DFT results

PBE0-D3(BJ)//ωB97X-D3(BJ) predicts that the gas-phase ion-pair formation e⁻ + LaH(OMe)2 → LaH(OMe)⁺ + OCH3⁻ + e⁻ (remark: not checked against measurements) has a thermochemical threshold E$_{th}$(0 K) of 8.36 eV.
B2GP-PLYP-D3(BJ)//ωB97X-D3(BJ) gives the gas-phase dissociative ionization e⁻ + Fe(CO)3(NMe3) → Fe(CO)3 + NMe3⁺ + 2 e⁻ (remark: not checked against measurements; spin-contaminated) a thermochemical threshold E$_{th}$(0 K) of 8.75 eV.
PBE0-D3(BJ)//ωB97X-D3(BJ) gives the gas-phase dissociative ionization e⁻ + FeCp(CO)2 → FeCp(CO)⁺ + CO + 2 e⁻ (remark: not checked against measurements; a ground state's spin is unsure) a thermochemical threshold E$_{th}$(0 K) of 8.40 eV.
CCSD(T)//ωB97X-D3(BJ) predicts that the gas-phase dissociative ionization e⁻ + SiMe2(NEt2) → SiMe2 + NEt2⁺ (rearranged) + 2 e⁻ (remark: not checked against measurements) has a thermochemical threshold E$_{th}$(0 K) of 8.01 eV.
PBE0-D3(BJ)//ωB97X-D3(BJ) predicts that the gas-phase dissociative ionization e⁻ + EtPO3H2 → CH3CH2P(O)OH⁺ + OH + 2 e⁻ (parent molecule: ethylphosphonic acid) (remark: not checked against measurements) has a thermochemical threshold E$_{th}$(0 K) of 12.34 eV.
CCSD(T)//ωB97X-D3(BJ) gives the gas-phase dissociative ionization e⁻ + AgCp → Ag + Cp⁺ + 2 e⁻ (remark: not checked against measurements) a thermochemical threshold E$_{th}$(0 K) of 9.97 eV.
PBE0-D3(BJ)//ωB97X-D3(BJ) gives the gas-phase dissociative ionization e⁻ + RuI2(CO)3 → RuI2(CO)2⁺ + CO + 2 e⁻ (remark: not checked against measurements) a thermochemical threshold E$_{th}$(0 K) of 9.73 eV.
B2GP-PLYP-D3(BJ)//ωB97X-D3(BJ) predicts that dissociative electron ionisation of an isolated InCl(OH$_{2}$) molecule into In(OH$_{2}$)⁺, atomic chlorine and 2 outgoing electrons (remark: not checked against measurements) has a thermochemical threshold E$_{th}$(0 K) of 9.60 eV.
B2GP-PLYP-D3(BJ)//ωB97X-D3(BJ) predicts that the gas-phase dissociative ionization e⁻ + Re(O)Me → ReO⁺ + CH3 + 2 e⁻ (remark: not checked against measurements; a ground state's spin is unsure) has a thermochemical threshold E$_{th}$(0 K) of 12.13 eV.
ωB97M-V//ωB97X-D3(BJ) gives the gas-phase dissociative ionization e⁻ + TiCl4(NMe3) → TiCl4 + NMe3⁺ + 2 e⁻ (remark: not checked against measurements) a thermochemical threshold E$_{th}$(0 K) of 8.45 eV.
PBE0-D3(BJ)//ωB97X-D3(BJ) predicts that the gas-phase dissociative electron attachment e⁻ + SnMe2(NH2)2 → SnMe(NH2)2⁻ + CH3 (remark: not checked against measurements) has a thermochemical threshold E$_{th}$(0 K) of 1.04 eV.
B2GP-PLYP-D3(BJ)//ωB97X-D3(BJ) gives the gas-phase dissociative electron attachment e⁻ + AsCl2Br → AsCl2⁻ + Br (remark: not checked against measurements; a ground state's spin is unsure) a thermochemical threshold E$_{th}$(0 K) of 0.86 eV.
PBE0-D3(BJ)//ωB97X-D3(BJ) predicts that the gas-phase dissociative electron attachment e⁻ + Nb(NtBu)F → Nb(NtBu) + F⁻ (remark: not checked against measurements) has a thermochemical threshold E$_{th}$(0 K) of 2.58 eV.
PBE0-D3(BJ)//ωB97X-D3(BJ) gives the gas-phase dissociative ionization e⁻ + GeMe3(CF3) → GeMe2(CF3) + CH3⁺ + 2 e⁻ (remark: not checked against measurements) a thermochemical threshold E$_{th}$(0 K) of 13.38 eV.
CCSD(T)//ωB97X-D3(BJ) gives the gas-phase ion-pair formation e⁻ + dioxane → C4H7O2⁺ (SMILES [CH]1COCCO1) + H⁻ + e⁻ (parent molecule: 1,4-dioxane) (remark: not checked against measurements) a thermochemical threshold E$_{th}$(0 K) of 9.83 eV.
B2GP-PLYP-D3(BJ)//ωB97X-D3(BJ) predicts that electron-impact dissociative attachment of AlFBr$_{2}$ gas forming AlBr$_{2}$ and F⁻ (remark: not checked against measurements) has a thermochemical threshold E$_{th}$(0 K) of 3.12 eV.
PBE0-D3(BJ)//ωB97X-D3(BJ) predicts that dissociative electron capture by gaseous ReOF$_{5}$ to give ReOF$_{4}$⁻ and atomic fluorine (remark: not checked against measurements) has a thermochemical threshold E$_{th}$(0 K) of 0.05 eV.
PBE0-D3(BJ)//ωB97X-D3(BJ) gives the gas-phase dissociative electron attachment e⁻ + CuCp(OH) → Cu(OH) + Cp⁻ (remark: not checked against measurements; the double hybrid and the other functionals disagree) a thermochemical threshold E$_{th}$(0 K) of 0.46 eV.
r2SCAN-D4//ωB97X-D3(BJ) predicts that the electron-induced heterolytic cleavage TaO$_{2}$Br → TaO$_{2}$⁺ + Br⁻ in the gas phase (remark: not checked against measurements) has a thermochemical threshold E$_{th}$(0 K) of 9.38 eV.
B2GP-PLYP-D3(BJ)//ωB97X-D3(BJ) predicts that dissociative electron capture by gaseous GeF(OH)$_{3}$ to give Ge(OH)$_{3}$⁻ and atomic fluorine (remark: not checked against measurements) has a thermochemical threshold E$_{th}$(0 K) of 3.01 eV.
ωB97M-V//ωB97X-D3(BJ) predicts that the gas-phase ion-pair formation e⁻ + IrH(chd) → Ir(chd)⁺ + H⁻ + e⁻ (chd: 1,3-cyclohexadiene) (remark: not checked against measurements) has a thermochemical threshold E$_{th}$(0 K) of 9.02 eV.
PBE0-D3(BJ)//ωB97X-D3(BJ) predicts that the gas-phase EI fragmentation pathway TaCl$_{4}$(OAc) + e⁻ → TaCl$_{3}$(OAc) + Cl⁺ + 2e⁻ (remark: not checked against measurements) has a thermochemical threshold E$_{th}$(0 K) of 16.83 eV.
PBE0-D3(BJ)//ωB97X-D3(BJ) gives the gas-phase dissociative ionization e⁻ + AcOMe → OAc⁺ (rearranged) + CH3 + 2 e⁻ (parent molecule: methyl acetate) a thermochemical threshold E$_{th}$(0 K) of 11.41 eV.
B2GP-PLYP-D3(BJ)//ωB97X-D3(BJ) predicts that the gas-phase dissociative electron attachment e⁻ + MoSCl4 → MoSCl3 + Cl⁻ (remark: not checked against measurements) has a thermochemical threshold E$_{th}$(0 K) of -1.05 eV.
CCSD(T)//ωB97X-D3(BJ) gives electron-impact dissociative attachment of SeH(SiH$_{3}$) gas forming Se(SiH$_{3}$) and H⁻ (remark: not checked against measurements) a thermochemical threshold E$_{th}$(0 K) of 2.54 eV.
B2GP-PLYP-D3(BJ)//ωB97X-D3(BJ) gives the gas-phase ion-pair formation e⁻ + BH(NMe3) → BH⁻ + NMe3⁺ + e⁻ (remark: not checked against measurements; a ground state's spin is unsure) a thermochemical threshold E$_{th}$(0 K) of 8.63 eV.
CCSD(T)//ωB97X-D3(BJ) gives electron-impact dissociative attachment of SiHBr$_{2}$ gas forming SiHBr and Br⁻ (remark: not checked against measurements) a thermochemical threshold E$_{th}$(0 K) of -0.70 eV.
CCSD(T)//ωB97X-D3(BJ) gives the gas-phase dissociative electron attachment e⁻ + C2HCl3 → CCl2CH + Cl⁻ (parent molecule: trichloroethylene) (remark: not checked against measurements) a thermochemical threshold E$_{th}$(0 K) of 0.48 eV.
r2SCAN-D4//ωB97X-D3(BJ) gives the electron-induced heterolytic cleavage TiH$_{2}$ → TiH⁺ + H⁻ in the gas phase (remark: not checked against measurements) a thermochemical threshold E$_{th}$(0 K) of 8.76 eV.
PBE0-D3(BJ)//ωB97X-D3(BJ) gives dissociative electron attachment to gas-phase AgS producing Ag⁻ and S (remark: not checked against measurements) a thermochemical threshold E$_{th}$(0 K) of 1.18 eV.
B2GP-PLYP-D3(BJ)//ωB97X-D3(BJ) gives dissociative electron ionisation of an isolated BCl$_{3}$ molecule into BCl$_{2}$⁺, atomic chlorine and 2 outgoing electrons (remark: not checked against measurements) a thermochemical threshold E$_{th}$(0 K) of 12.31 eV.
r2SCAN-D4//ωB97X-D3(BJ) predicts that the TiCl$_{3}$ + rearranged NC$_{4}$H$_{8}$⁺ + 2e⁻ channel in the electron ionization of gas-phase TiCl$_{3}$(NC$_{4}$H$_{8}$) (ligand: pyrrolidino) (remark: not checked against measurements) has a thermochemical threshold E$_{th}$(0 K) of 8.57 eV.